{"formula": "Ga/SiGe (110) interface", "xc": "r2SCAN", "energy per unit interface area [J/m^2]": 0.810}
{"formula": "LuSi/SiGe (001) interface", "xc": "r2SCAN", "energy per unit interface area [J/m^2]": 0.872}
{"formula": "LaSi/SiGe (001) interface", "xc": "r2SCAN", "energy per unit interface area [J/m^2]": 0.522}
{"formula": "PdIn/BeTe (110) interface", "xc": "r2SCAN", "energy per unit interface area [J/m^2]": 0.827}
{"formula": "Mg/CdSe (000-1) interface", "xc": "r2SCAN", "energy per unit interface area [J/m^2]": -1.14}
{"formula": "Hf/BeTe (110) interface", "xc": "r2SCAN", "energy per unit interface area [J/m^2]": 0.379}
{"formula": "Na on In2AsP(001)", "xc": "r2SCAN", "energy per unit interface area [J/m^2]": -0.686}
{"formula": "LaGe on Ge(001)", "xc": "r2SCAN", "energy per unit interface area [J/m^2]": 0.294}
{"formula": "CoGa/InAlAs₂ (110) interface", "xc": "r2SCAN", "energy per unit interface area [J/m^2]": 1.04}
{"formula": "TaB₂/InGaAs₂ (110) interface", "xc": "r2SCAN", "energy per unit interface area [J/m^2]": 1.38}
{"formula": "Ta on CdSe(10-10)", "xc": "r2SCAN", "energy per unit interface area [J/m^2]": 0.294}
{"formula": "Os/GaP (001) interface", "xc": "r2SCAN", "energy per unit interface area [J/m^2]": 1.77}
{"formula": "Ca on BP(110)", "xc": "r2SCAN", "energy per unit interface area [J/m^2]": -1.67}
{"formula": "Pt/In₂AsP (001) interface", "xc": "r2SCAN", "energy per unit interface area [J/m^2]": -0.703}
{"formula": "Re/InP (110) interface", "xc": "r2SCAN", "energy per unit interface area [J/m^2]": 1.10}
{"formula": "Ir/InAs (001) interface", "xc": "r2SCAN", "energy per unit interface area [J/m^2]": 0.914}
{"formula": "NiSi on InAs(001)", "xc": "r2SCAN", "energy per unit interface area [J/m^2]": 1.30}
{"formula": "Zr on InP(001)", "xc": "r2SCAN", "energy per unit interface area [J/m^2]": -2.11}
{"formula": "ScAs on Si(111)", "xc": "r2SCAN", "energy per unit interface area [J/m^2]": 0.471}
{"formula": "TiAl on ZnS(110)", "xc": "r2SCAN", "energy per unit interface area [J/m^2]": 0.212}
{"formula": "Ca/Si (111) interface", "xc": "r2SCAN", "energy per unit interface area [J/m^2]": -1.73}
{"formula": "Gd on ZnS(110)", "xc": "r2SCAN", "energy per unit interface area [J/m^2]": -4.33}
{"formula": "HfSi2 on InAlP2(001)", "xc": "r2SCAN", "energy per unit interface area [J/m^2]": -0.369}
{"formula": "Y₃Ge₅/Ge (110) interface", "xc": "r2SCAN", "energy per unit interface area [J/m^2]": 0.364}